First-principles data

pristine tungsten (100) surface, one impact of a neutral 15 eV He atom, incident along the normal, on a line that passes 1.45 Å from W at the top and 1.70 Å from W at the top, slab at 0 K by r2SCAN molecular dynamics (remark: not checked against measurements; one trajectory, not a mean) → KE of reflected He 12.27 eV, E_f/Ei of the scattered He 81.8 %, θ_out of reflected He w.r.t. the surface normal 44 degrees, angular deflection of the scattered helium from its initial direction 136 degrees